Simulation summary

| crystal | symmetry | case | functional | frequency below which heat is carried (50%) [cm-1] | frequency below which heat is carried (90%) [cm-1] |
|---|---|---|---|---|---|
| BaY2O4 (barium yttrium oxide) | #63 | calculated at 600 K | r2SCAN meta-GGA | 66 | 188 |